Crystal; Space group; System; Theory; Remark; Result; experimental value
OsSi2 (osmium disilicide); #225; -; r2SCAN; -; volume 15.3 A^3/atom; -
YZr2Pt2Rh; #107; -; PBEsol; -; "average DOS within approximately ±0.4 eV of the Fermi level 0.809 states/eV per atom; maximum phonon frequency at Γ (simulation cell) 201.3 cm^-1"; -
CdAl2S4 (cadmium thioaluminate); #87; -; PET-OMat-S (machine-learned potential); -; ΔHf -0.91 eV/atom; -
CaCrMnP2; #119; -3% biaxial strain in the (100) plane; HSE06; -; volume 16.7 A^3/atom; -
Pb2AlTaO6; #225; -; MACE-MPA-0 (machine-learned potential); -; bulk modulus B 166 GPa; -
SnPb3; #160; -; r2SCAN; -; ΔHf 0.14 eV/atom; -
ScO2 (scandium dioxide); #71; -; r2SCAN; -; "volumetric mass density 3.872 g cm⁻³; nearest-neighbor distance averaged over all atoms 1.864 Å; unit-cell edge length a 3.175 Å; unit cell dimension b 4.075 Å; lattice constant c 10.20 Å; average nearest-neighbor distance at the 8-coordinate Sc site 2.226 Å"; -
rhombohedral graphite (carbon); -; -2% uniaxial strain along [11-20]; rVV10; without LO-TO splitting; highest-frequency Γ mode without LO–TO splitting 1605 cm^-1; unstrained C (diamond, Fd-3m): highest zone-centre phonon 1332.3 cm⁻¹ (Raman)